Calculated properties

Crystal & Space group & Case & Functional & Result \\
\hline
SrAu$_2$GaAl & I-4m2, No. 119 & - & OFR2 & formation energy per atom -0.63 eV atom⁻¹ \\
ordered Sr$_{0.5}$Ca$_{0.5}$Mg$_2$O$_3$ & C2/m, No. 12 & +0.5% (001) biaxial strain & HSE06 & average volume per atom 11.9 Å³ per atom \\
Ga$_2$Al$_5$P$_7$ & R3m, No. 160 & - & PBEsol & calculated band gap E$_g$ 1.38 eV \\
LaFe$_4$Al$_8$ & I4/mmm, No. 139 & nonmagnetic calculation & LAK & density of states within about 0.4 eV of the Fermi energy 0.889 states/eV per atom \\
ZrHf$_4$Co & P4/mmm, No. 123 & +2.4% uniaxial strain parallel to [001] & HSE06 & calculated band gap E$_g$ 0.00 eV \\
Na$_4$ZnSb$_2$ & R-3m, No. 166 & - & PBEsol & formation energy per atom -0.32 eV atom⁻¹ \\
RbMgNaTe$_2$ & I-4m2, No. 119 & - & DD-RSH-CAM & calculated min. direct gap 3.123 eV \\
CdGa$_4$Sb$_4$Se & R3m, No. 160 & - & r2SCAN & hole effective mass (harmonic mean over directions) 0.066 m_e \\